Calculated properties

Compound  Space group  System  Functional  Remark  Result
reaction Mo(N(CH3)2)4* → Mo(CH3NCH2)(N(CH3)2)3* + H* on Mo(110)  -  -  optB88-vdW//rev-vdW-DF2  this method puts whole depositions too far uphill  ΔEr (each adsorbed species calculated separately) -1.07 eV
InGaZnO4  P2/m, monoclinic  selenium at the oxygen position, Ga and Zn ordered in rows, charge +2, on the O site with 2 Ga at 1.90 Å and 2 Zn at 1.99 to 2.34 Å  r2SCAN meta-GGA  -  QTAIM charge of a single O atom 1.8 Å away from the defect centre -1.12 e; QTAIM charge of a single Zn atom 2.3 Å away from the defect centre 1.19 e; ⟨q_Bader⟩ over 2 Ga atoms at 2.4 Å from the defect centre 1.79 e; ⟨q_Bader⟩ over 2 O atoms at 2.9 Å from the defect centre -1.30 e; QTAIM charge of a single Zn atom 3.0 Å away from the defect centre 1.29 e; ⟨q_Bader⟩ over 5 O atoms at 3.1 Å from the defect centre -1.28 e
Ta3Ru surface alloy on Ta(110), confined to the top layer  -  -  RPBE  the added element's arrangement is assumed  E_vac − EF 4.37 eV
one fluorine atom introduced into the amorphous TaN structure  -  in one cell, at the most stable site, with nearby atoms Ta 2.16, Ta 2.16, N 2.50 Å away  r2SCAN meta-GGA  a learned potential made the glass  frequency of the lowest of three localized F vibrations with the host held fixed 241 1/cm; vibrational wavenumber of F in the frozen host (intermediate of three modes) 290 1/cm; highest of the three local vibrational mode (LVM) frequencies of F in the frozen host 403 1/cm